| Formula | Space group | Case | Method | Remark | Result |
|---|---|---|---|---|---|
| InPdHf(10-10) surface | P-62m | film 13.1 angstroms in thickness | r²SCAN | - | density of states within about 0.2 eV of the Fermi level 0.604 states/eV per atom |
| Al2Ga2In3P7 | R3m | neutral gallium vacancy (site 1 of 2), 42-atom supercell | HSE06 | doubtful | net spin moment of the cell 0.500 μB; largest spin moment on one atom 0.093 μB |
| SnPdGd | P-62m | - | PET-OMat-S (machine-learned potential) | - | formation energy -0.92 eV/atom |
| SnAl5Sr2Ba3 | P-6m2 | neutral barium-on-strontium antisite, 33 atoms per supercell, pure elements as reference | r²SCAN | - | formation energy -0.06 eV |
| In3Pd2Ca2(110) surface | C2/m | film 8.0 angstroms in thickness | r2SCAN+D3(BJ)-ATM | - | work function 3.15 eV |
| AlInGa6Te4Se4 | P1 | - | HSE06+D3 | - | energy of mixing from InGa3Te2Se2 and AlGa3Te2Se2 in the Cm structure -0.155 meV/atom |
| ordered GaAs0.75Sb0.25 | Cm | selenium substitutional on antimony (site 2 of 2), on 1 of 6 sublattice sites | GGA-PBEsol | - | substitution energy -0.40 eV |
| Zn2CdSe2Te | P3m1 | - | GGA-PBEsol | - | hole mass (harmonic mean over directions) 0.174 m_e; shear modulus (Hill average) 21.42 GPa; Young's modulus (Hill average) 56.80 GPa; elastic constant C11 87.00 GPa; elastic constant C12 38.49 GPa |